Simulation summary

Crystal  Space group  Functional  Remark  Energy of formation [eV/atom]
Mn4ScLuC4  F222, #22  AM05  doubtful: it includes the strain energy of another functional's geometry  -0.38
ZnCaS2  Pmmn, #59  PBEsol  -  -1.33
Sc3MnNi2  P4/mmm  MACE-MPA-0 (machine-learned potential)  -  -0.31
AlCuTeS  P-4, #81  r2SCAN  -  -0.65
RuRb2I6  Fm-3m, #225  r2SCAN  -  -0.99
La4Ca3  I4/mmm, #139  r2SCAN  -  0.02
PbPdF6  R-3m, #166  PET-MAD-S 1.6 (machine-learned potential)  -  -1.94
HgCu2Rh3Mg15  C2/m, #12  PBEsol  -  -0.15
Lu2Y6O  Fm-3m, #225  MS1  -  -0.61
NiCu8  I4/mmm  N12  doubtful: it includes the strain energy of another functional's geometry  0.00
MoVSi  P-62m, #189  LDA  doubtful: it includes the strain energy of another functional's geometry  -0.43
Li4OBrCl  Cmcm  PBEsol  -  -1.82
Al3BP3As  Pmm2  vdW-DF3-opt2  doubtful: it includes the strain energy of another functional's geometry  -0.37
lanthanum diselenide  Immm, #71  PBEsol  -  -1.69
SnNi6Se2  I4mm, #107  PBEsol  -  -0.25
Al4PAs2Sb  I-42m, #121  MACE-MPA-0 (machine-learned potential)  -  -0.42
EuCaPBr  P2/m, #10  MACE-MPA-0 (machine-learned potential)  -  -1.64
Pd4Sr3BaTe4  C2, #5  optB88-vdW  doubtful: it includes the strain energy of another functional's geometry  -1.21
NbRb2F2Br4  C2/m, #12  WC  -  -2.13
Hf2AlC MAX phase  P63/mmc  r2SCAN  -  -0.80
CaZn7O8  P3m1  r2SCAN  -  -1.82
ZrRb2BrCl5  I4mm, #107  LDA  doubtful: it includes the strain energy of another functional's geometry  -2.10
AlPtTcTi  F-43m, #216  PBEsol  -  -0.85
Nb2W3Si3C8  P3m1  r²SCAN+SOC  -  0.20